Calculated properties

α-GaN, cadmium–magnesium defect pair (Cd$_\text{Ga}$–Mg$_\text{Ga}$), charge state 0, S = 1, approximately Cs symmetry / DD-PBE0 on HSE06 geometries / sum of Cd atomic spin populations 0.08 electrons / sum of Ga atomic spin populations -0.05 electrons / sum of Mg atomic spin populations 0.00 electrons / sum of N atomic spin populations 1.97 electrons
beta-Si3N4 (space group P63/m), Cd on Si's site, charge -1, spin 1/2, about Cs symmetry / DFT-HSE06 / sum of Cd atomic spin populations 0.01 electrons / sum of N atomic spin populations 0.98 electrons / sum of Si atomic spin populations 0.01 electrons